[optB86b-vdW] Pb2Ba2Na4Te3 [R-3m, no. 166]: net magnetization = 0.00 μB/atom
[r²SCAN] Ra2SiO4 [C2/m, no. 12]: modulus of rigidity = 27 GPa, E = 72 GPa
[HSE06] PdGd2BaO5 [P4/mbm, no. 127]: calculated direct band gap = 4.08 eV
[r2SCAN+rVV10] CoLa2N2 [I4/mmm, no. 139]: heat of formation = -1.22 eV per atom
[r²SCAN] Co3Si5 [Cmcm, no. 63]: net magnetization = 0.00 μB/atom
[r²SCAN] AlRu3Cr2(11-20) surface [P-3m1, no. 164]: surface energy per unit area = 2.54 J m-2
[r2SCAN+U] V3CrO7 [P-1, no. 2]: bulk modulus = 219 GPa
[r2SCAN+U] RuWO4 [P21212]: modulus of rigidity = 137 GPa, E = 348 GPa
[HSE06] GeNb2MoO10 [P-4, no. 81]: calculated band gap = 3.18 eV
[r2SCAN+rVV10] Al3CO2 [P3]: ρ = 3.33 g/cm^3, energy above the lowest-energy combination of other phases = 134 meV atom⁻¹, atomisation energy per atom = 5.93 eV per atom, D(EF) = 0.03 per eV per atom
[r²SCAN] ZnMn3Nb3GeSi(11-20) surface [P-6, no. 174]: surface energy per unit area = 2.26 J m-2
[HSE06] Cu3AsO4 [I-42m, no. 121]: calculated direct band gap = 0.53 eV
[r²SCAN] Al3LaC3 [P63/mmc, no. 194]: heat of formation = -0.26 eV per atom
[r2SCAN+rVV10] Bi2PN [P-62m, no. 189]: calculated band gap = 0.00 eV
[r2SCAN+rVV10] Se [R-3]: heat of formation = 0.02 eV per atom [measured: Se (amorphous): formation enthalpy = 5 kJ/mol (relative to trigonal Se)]
[PBEsol+DMFT at 600 K with a fixed double counting, paramagnetic] GaFe4V3 [Im-3m, no. 229], double counting: fixed, bands: pbesol, kelvin: 600: charge gap of the paramagnetic DMFT solution = 0.0 eV, mass enhancement m*/m from DFT+DMFT = 1.81, γ per formula unit (DMFT) = 56.2 mJ/(mol K²), DMFT long-time local moment along one axis in the paramagnetic state, maximum over sites = 0.63 Bohr magnetons, maximum DMFT instantaneous local moment √⟨m_z²⟩ = 1.89 Bohr magnetons
[r²SCAN] aragonite calcium carbonate: heat of formation = -2.40 eV per atom [measured: formation enthalpy = -1207.1 kJ/mol (aragonite)]
[r²SCAN] HfCuY2O6 [C2/m, no. 12]: maximum local magnetic moment = 0.64 Bohr magnetons, saturation magnetic polarisation Js = 0.00 T, ferromagnetic stabilization energy relative to the lowest competing magnetic order = -10 meV per magnetic atom
[r²SCAN] Sn7GaV14Nb10H2 [Pmm2, no. 25]: maximum local magnetic moment = 1.55 Bohr magnetons, saturation magnetic polarisation Js = 0.00 T, abs((N_↑ − N_↓)/(N_↑ + N_↓)) at EF = 3 %
[r2SCAN+U+rVV10] ThCoCl6 [P-31c, no. 163]: net magnetization = 0.00 μB/atom
[r²SCAN] In3La5 [P63/mcm, no. 193]: ρ = 6.22 g/cm^3, energy above the lowest-energy combination of other phases = 64 meV atom⁻¹, atomisation energy per atom = 3.84 eV per atom, D(EF) = 1.14 per eV per atom
[HSE06] lanthanum indate (LaInO3) [P63/mmc, no. 194]: calculated band gap = 3.67 eV
[r²SCAN] Co3V5Y [Pmma, no. 51]: maximum local magnetic moment = 1.73 Bohr magnetons, saturation magnetic polarisation Js = 0.18 T, abs((N_↑ − N_↓)/(N_↑ + N_↓)) at EF = 18 %, ferromagnetic stabilization energy relative to the lowest competing magnetic order = -7 meV per magnetic atom
[r²SCAN] Sr2LaAlO5 [Pbcm]: net magnetization = 0.00 μB/atom